{"compound": "Ba2LuPO6", "space_group": "Fm-3m", "system": "-0.8% biaxial strain in the (001) plane", "method": "PET-MAD-S 1.6 (machine-learned potential)", "V/N [Å³ per atom]": 12}
{"compound": "GaAl2BP4", "space_group": "Pmm2", "method": "WC", "ΔHf [eV/atom]": -0.4}